{"formula": "Ga0.75Sc0.25N in the NaCl (B1) structure containing 2.08% yttrium on the metal sites", "case": "fully relaxed, single Ga35Sc12YN48 SQS", "xc": "HSE06 on r2SCAN+rVV10 geometries", "remark": "this method missed its lab check", "calculated bandgap (counting any defect levels) [eV]": 2.63}
{"formula": "PtS2/CuInP2S6 heterostructure (monolayer on polar monolayer)", "case": "√3×√3 supercell stacked on 1×1 with a 30° rotation, lattice mismatch taken up by the polar layer, whose dipole points away from the PtS2 on its side without Cu", "xc": "r2SCAN+rVV10", "remark": "not checked against measurements", "calculated bandgap [eV]": 1.93}
{"formula": "bilayer of α-In2Se3 (fourfold side up) on α-In2Se3 (fourfold side down) in AbBcA CaBbC stacking", "case": "site letters run upward through the stack, cations lowercase and anions uppercase", "xc": "LDA", "remark": "not checked against measurements", "calculated bandgap [eV]": 0.51}
{"formula": "rutile-phase TiO2", "case": "(101) film, in-plane lattice fixed 25% of the way from stress-free to that of IrO2, P21/c structure", "xc": "LDA", "remark": "not checked against measurements", "calculated bandgap [eV]": 1.84}
{"formula": "Sr-substituted Pbca HfO2 (antipolar orthorhombic), Sr/(all cations) = 3.12%, compensating O vacancy site fraction = 1.56%", "case": "in-plane lattice fixed to the polar phase's (111) plane at -3% biaxial strain, most stable orientation of this phase, one Hf31SrO63 special quasirandom structure", "xc": "LDA", "remark": "not checked against measurements", "calculated bandgap (counting any defect levels) [eV]": 4.03}
{"formula": "polar orthorhombic (Pca21) Hf0.5Zr0.5O2 with In on 12.5% of the cation sites and Ta on 12.5% of the cation sites", "case": "stress-free, one quasi-random Hf12Zr12In4Ta4O64 cell, uniform polarization reversal with the polar and spacer layers swapping roles", "xc": "HSE06 on r2SCAN+rVV10 geometries", "calculated bandgap (at the transition state) [eV]": 5.59}
{"formula": "GaN (wurtzite), Sc content 50% of cation sites", "case": "(0001) epitaxial film, +2% biaxial strain, alloy modeled by one Ga24Sc24N48 SQS", "xc": "HSE06 on r2SCAN+rVV10 geometries", "remark": "this method missed its lab check", "calculated bandgap (counting any defect levels) [eV]": 3.44}
{"formula": "180° ferroelectric domain wall parallel to (010) in the polar orthorhombic (Pca2_1) phase of Hf0.5Zr0.5O2", "case": "with the tetragonal pattern kept and the polar layers in register, cations ordered in planes that alternate along c", "xc": "r2SCAN+rVV10", "remark": "not checked against measurements", "calculated bandgap (of a single domain, on the supercell's k-mesh) [eV]": 4.51, "calculated bandgap (with the walls, on the supercell's k-mesh) [eV]": 4.44, "ΔE_VBM relative to a single domain [eV]": 0.08, "conduction band edge energy referenced to the single-domain conduction band edge [eV]": 0.02}
{"formula": "Pbcn-phase HfO2 with Al substituting 6.25% of the cations, compensated by O vacancies at 1.56% of O sites", "case": "in-plane lattice fixed to the polar phase's (001) plane at 0% biaxial strain, most stable orientation of this phase, one Hf30Al2O63 special quasirandom structure", "xc": "HSE06 on r2SCAN+rVV10 geometries", "remark": "not checked against measurements", "calculated bandgap (counting any defect levels) [eV]": 5.53}
{"formula": "AlN (wurtzite), B content 8.33% of cation sites", "case": "(0001) epitaxial film, +3% biaxial strain, alloy modeled by one Al44B4N48 SQS", "xc": "HSE06 on r2SCAN+rVV10 geometries", "remark": "this method missed its lab check", "calculated bandgap (counting any defect levels) [eV]": 5.10}
{"formula": "wurtzite GaN with Sc on 8.33% of the cation sites", "case": "(0001) film at +1% biaxial strain, one quasi-random Ga44Sc4N48 cell, lowest unconstrained path found for polarization reversal in 48 formula units", "xc": "HSE06 on r2SCAN+rVV10 geometries", "calculated bandgap (at the transition state) [eV]": 3.10}
{"formula": "tetragonal P42/nmc Hf0.5Zr0.5O2 with Ni substituting 6.25% of the cation sites and charge-compensating vacancies on 3.12% of the O sites", "case": "fully relaxed, single Hf15Zr15Ni2O62 SQS", "xc": "PBEsol", "remark": "not checked against measurements", "calculated bandgap (counting any defect levels) [eV]": 1.21}
{"formula": "Ti-substituted Pca2₁ Hf0.5Zr0.5O2, 6.25% of cation sites", "case": "(111) epitaxial film, 0% biaxial strain, alloy modeled by one Hf15Zr15Ti2O64 SQS", "xc": "HSE06 on r2SCAN+rVV10 geometries", "remark": "not checked against measurements", "calculated bandgap (counting any defect levels) [eV]": 4.68}
{"formula": "Mg/V co-substituted wurtzite AlN with cation-site fractions of 8.33% Mg and 4.17% V", "case": "fully relaxed, single Al42Mg4V2N48 SQS", "xc": "HSE06", "remark": "this method missed its lab check", "calculated bandgap (counting any defect levels) [eV]": 2.98}
{"formula": "vacancy-compensated Ba-doped ZrO2 (monoclinic, P21/c) with 3.12% Ba on cation sites and 1.56% vacancies on O sites", "case": "in-plane lattice fixed to the polar phase's (001) plane at +1% biaxial strain, most stable orientation of this phase, one Zr31BaO63 special quasirandom structure", "xc": "HSE06 on r2SCAN+rVV10 geometries", "remark": "not checked against measurements", "calculated bandgap (counting any defect levels) [eV]": 5.26}
{"formula": "AlN in the NaCl (B1) structure containing 16.7% chromium on the metal sites", "case": "fully relaxed, single Al40Cr8N48 SQS", "xc": "r2SCAN+rVV10", "remark": "the same calculation in HSE06 missed its lab check; an electronic state is unsure", "calculated bandgap (counting any defect levels) [eV]": 1.73}